crystal, symmetry, system, functional, "d_NN(As) at the dislocation core, q = +1 [Å]", Löwdin charge on As at the dislocation core in charge state +1 [e], "distance from the dislocation core center to the most stable site, q = +1 [Å]", "Voronoi excess volume, before segregation, of its most favourable core site at charge +1 [%]"
cubic Si, "Fd-3m, no. 227", "As_Si at the 90° Shockley partial, Burgers vector 1/6⟨112⟩, line along ⟨110⟩, glide plane (111), core structure: glide set, with the single-period reconstruction, one defect per 15.4 Å of line", r²SCAN, 2.36, 0.06, 3.7, -6.1